DD-RSH-CAM predicts that a missing Se atom in cubic BiRhSe (P2₁3, No. 198) has a transition level above valence band (+2/+1) of 0.01 eV, a transition level below conduction band (+2/+1) of 0.52 eV, a transition level above valence band (+1/0) of 0.05 eV and a transition level below conduction band (+1/0) of 0.48 eV.
HSE predicts that interstitial H in cubic RhSbSe (P2₁3, No. 198) has a transition level above valence band (0/-1) of 1.16 eV and a transition level below conduction band (0/-1) of 0.04 eV.
DD-RSH-CAM predicts that F vacancy in LiAuF4 (C2/c) (site 8f at 0.13 0.34 0.18) has a transition level above valence band (0/-1) of 6.17 eV and a transition level below conduction band (0/-1) of 1.86 eV.
r²SCAN with HSE06 band edges predicts that V on Y's site in YVO4 (I41/amd) has a transition level above valence band (+2/+1) of 1.57 eV, a transition level below conduction band (+2/+1) of 2.92 eV, a transition level above valence band (+1/0) of 2.17 eV, a transition level below conduction band (+1/0) of 2.32 eV, a transition level above valence band (0/-1) of 3.80 eV and a transition level below conduction band (0/-1) of 0.69 eV.
HSE predicts that a missing O atom in zircon LuVO₄ (remark: further charges may be stable) has a transition level above valence band (+2/+1) of 3.16 eV, a transition level below conduction band (+2/+1) of 1.32 eV and a transition level below conduction band (+1/0) of 0.92 eV.
r²SCAN with HSE06 band edges gives a substitutional Nb impurity at the Ti site in tetragonal Tb₂Ti₂O₅S₂ (I4/mmm, No. 139) (remark: further charges may be stable; 4f levels left out) a transition level above valence band (+1/0) of 1.89 eV and a transition level below conduction band (+1/0) of 0.01 eV.
HSE gives a missing Bi atom in tetradymite (Bi₂Te₂S) a transition level above valence band (+3/+1) of 0.10 eV, a transition level below conduction band (+3/+1) of 0.68 eV, a transition level above valence band (+1/-3) of 0.46 eV and a transition level below conduction band (+1/-3) of 0.32 eV.
r²SCAN with HSE06 band edges gives Hf on Ga's site in beta-Ga2O3 (C2/m) (site 4i at 0.34 0 0.19) (remark: further charges may be stable) a transition level above valence band (+1/0) of 4.15 eV.
HSE gives interstitial H in GeSb2Te4 (R3m) (remark: further charges may be stable) a transition level above valence band (+1/-1) of 0.10 eV and a transition level below conduction band (+1/-1) of 0.30 eV.
r²SCAN with HSE06 band edges gives a missing vanadium atom in rhombohedral Ba₃V₂O₈ (R3̄m, No. 166) a transition level above valence band (+2/+1) of 2.14 eV, a transition level below conduction band (+2/+1) of 3.25 eV, a transition level above valence band (+1/0) of 3.04 eV, a transition level below conduction band (+1/0) of 2.34 eV, a transition level above valence band (0/-1) of 3.12 eV and a transition level below conduction band (0/-1) of 2.26 eV.
HSE predicts that B vacancy in YMoB4 (Pbam) (site 4h at 0.21 0.81 0.5) has a transition level above valence band (+1/0) of 0.21 eV and a transition level below conduction band (+1/0) of 0.31 eV.
HSE gives an As self-interstitial in tetragonal In₂AlAs₃ (I4̄m2, No. 119) a transition level above valence band (+2/+1) of 0.14 eV, a transition level below conduction band (+2/+1) of 0.98 eV, a transition level above valence band (+1/0) of 0.48 eV and a transition level below conduction band (+1/0) of 0.64 eV.
r²SCAN+rVV10 with HSE06 band edges predicts that I on Te's site in BaTe (P63/mmc) has a transition level above valence band (+1/0) of 1.87 eV and a transition level below conduction band (+1/0) of 0.14 eV.
r²SCAN with HSE06 band edges predicts that F on O's site in SrHfO3 (Pnma) (site 4c at 0.48 0.25 0.57) (remark: further charges may be stable) has a transition level above valence band (+1/-1) of 5.83 eV and a transition level below conduction band (+1/-1) of 0.03 eV.
r²SCAN with HSE06 band edges gives W on Ta's site in Ca2Ta2O7 (C2/m) (remark: further charges may be stable) a transition level above valence band (+1/0) of 4.29 eV, a transition level below conduction band (+1/0) of 1.96 eV, a transition level above valence band (0/-1) of 5.28 eV, a transition level below conduction band (0/-1) of 0.97 eV, a transition level above valence band (-1/-2) of 5.76 eV and a transition level below conduction band (-1/-2) of 0.49 eV.
r²SCAN with HSE06 band edges gives a substitutional Al impurity at the Sn site in orthorhombic SrSnO₃ (Imma, No. 74) (remark: further charges may be stable; The perfect crystal gains by a distortion that a defect or a carrier set off in another calculation, so it is probably unstable at 0 K, and these numbers are for the undistorted form) a transition level above valence band (+2/0) of 0.77 eV and a transition level below conduction band (+2/0) of 2.70 eV.